Calculated properties

| formula | space group | method | remark | result |
|---|---|---|---|---|
| rock-salt ZnS | Fm-3m | PBEsol | - | energy difference ΔE with respect to the zincblende phase 269.8 meV per atom |
| L12 LuAl3 | Pm-3m | PBEsol | without LO-TO splitting | highest Γ-point phonon frequency 291 cm-1 |
| trigonal Mg2SrSb2 | P-3m1 | PBEsol | - | lowest optical-branch frequency at the BZ center (negative for an imaginary mode) 74.51 cm-1; directionally averaged lattice thermal conductivity κ_L at 300 K 6.386 W/m·K; κ_L perpendicular to c at 300 K 6.450 W/m·K; lattice thermal conductivity in the c direction at 300 K 6.256 W/m·K; Tr(κ_L)/3 at 300 K with zero isotopic mass variance 6.486 W/m·K |
| trigonal Sn2CuPd2Au | P-3m1 | PBEsol | - | formation energy per atom -0.3 eV/atom |